Computed values

PBE+U gives Ni2AgNa13O9 (P3, trigonal) an enthalpy of formation of -1.3 eV per atom.
GGA-PBE gives wurtzite InSb (+1% isotropic strain within the (10-10) plane) a lowest zone-center optical phonon frequency (negative if imaginary) of 29.41 1/cm.
GGA-PBEsol predicts that AlWHfC (P-6m2, hexagonal) (at a pressure of 8 GPa) has a dilatation ΔV/V of -3.926 %.
r²SCAN predicts that TlBiRbCsCl6 (F-43m, cubic) (remark: doubtful: it includes the strain energy of another functional's geometry) has an enthalpy of formation of -1.6 eV per atom.
PET-MAD-S 1.6 (machine-learned potential) gives ZrAg (P4/mmm) a Debye temperature (elastic) of 214.3 K.
DFT-LDA gives PbSi4 (I-4m2, tetragonal) a N(E) within ~0.2 eV of E_F of 0.087 states/eV per atom.
r²SCAN gives Ni2Na2O3F2 (C2, monoclinic) a highest spin moment of any atom of 1.840 μB.
GGA-PBEsol gives half-Heusler MgAuSn (F-43m) (at 3 GPa) a N(E) within ~0.2 eV of E_F of 0.330 states/eV per atom and an avg. Fermi velocity v_F of 10.36 10⁵ m/s.
PET-OMat-S (machine-learned potential) predicts that GaHf4N3 (P63/mmc, hexagonal) has a lowest zone-center optical phonon frequency (negative if imaginary) of 36.78 1/cm.
LAK gives CaMg2PBi (P3m1, trigonal) (+1.2% isotropic strain within the (11-20) plane) an atomic volume of 26 Å^3/atom.
GGA-PBEsol predicts that an atomically thin sheet of MoSe2 (remark: without LO-TO splitting) has a maximum zone-center phonon frequency (no LO-TO splitting) of 356 1/cm.
GGA-PBE gives Ti2SrBaO6 (Amm2, orthorhombic) (uniaxial strain ∥ [001]: +0.75%) a unit-cell edge length a of 3.952 angstrom, a cell parameter along the b axis of 7.905 angstrom, a cell length c of 8.316 angstrom, a theoretical density of 5.327 g cm⁻³, a mean nearest-neighbour distance of 2.070 angstrom and a shortest Sr–X distance (X in the first shell) of 2.676 angstrom.